DFT results

gaseous SnCl2(AsH3) (name: (arsine)dichlorotin) was studied in ωB97X-D3(BJ), where its Hirshfeld charge on the Sn atom equals 0.32 e, its Hirshfeld charge on each Cl atom equals -0.28 e and its Hirshfeld charge on the arsine ligand equals 0.24 e.